GGA-PBEsol predicts that In2Al2P3Sb (Pm) has a ΔEf of -0.22 eV/atom.

AM05 gives double perovskite Cs₂AgInBr₆ (#225) (remark: doubtful: it includes the strain energy of another functional's geometry) a ΔEf of -1.18 eV/atom.